Task: estimate the mBEEF result for V2NbSe4Te2 (P-6m2, #187) (remark: doubtful: it includes the strain energy of another functional's geometry).
Answer: formation energy -0.60 eV per atom

Q: What does DFT-r2SCAN give for In2SnGeS4 (P2/m, #10)?
A: The formation energy is -0.38 eV per atom.

Q: What does DFT-PBEsol give for UPdSb2 (P4/nmm) (+1% biaxial strain in the (001) plane)?
A: The volume is 22.0 Å³ per atom.

Task: estimate the DFT-HSE06 result for Nb8Fe intermetallic (Fmmm, #69) (at a pressure of 8 GPa).
Answer: theoretical band gap 0.00 eV

Task: estimate the OFR2 result for Ir2Rh3Ag intermetallic (P3m1, #156) (lattice fixed to that of Ir2Co3Ag).
Answer: density of states within about 0.2 eV of the Fermi level 1.066 states/eV per atom

Q: What does AM05 give for Ru3Co3Ni2 intermetallic (Immm, #71) (remark: doubtful: it includes the strain energy of another functional's geometry)?
A: The formation energy is 0.14 eV per atom.

Task: estimate the AM05 result for the zinc cobalt oxide ZnCoO2 (Pmmm, #47).
Answer: net magnetic moment 0.00 μB per atom

Q: What does BEEF-vdW give for Ga4P3N (Pm-3m, #221) (lattice fixed to that of Ga4As3N) (remark: doubtful)?
A: The density of states within about 0.2 eV of the Fermi level is 0.602 states/eV per atom.

Q: What does DFT-PBEsol give for Co4Rh5Zn intermetallic (P4/mmm, #123) (ε_[100] = +2%, uniaxial)?
A: The net magnetic moment is 0.80 μB per atom.

Task: estimate the DFT (LDA) result for nickelphosphide (trinickel phosphide) (+2.4% strain along the [001] axis, no transverse cell relaxation).
Answer: density of states within about 0.4 eV of the Fermi level 0.675 states/eV per atom

Task: estimate the DFT-r2SCAN result for Rh3NiGa2 intermetallic (P-3m1, #164) (ε_[1-100] = -1%, uniaxial).
Answer: mean transverse strain 0.319 %

Task: estimate the GLLB-SC result for RbInI4O12 (C2, #5) (biaxially strained by +1% in the (001) plane).
Answer: mean electron effective mass 2.08 electron masses